Simulation summary

[mBJ] B4PAsSb2 in I-42m, neutral Sb vacancy, 32-atom cell: net spin moment of the cell = 1 μB, largest spin moment on one atom = 0.105 μB
[r²SCAN+D3(BJ)] TaMoSe4 in C2/m: density of states within about 0.4 eV of the Fermi level = 0.492 states/eV per atom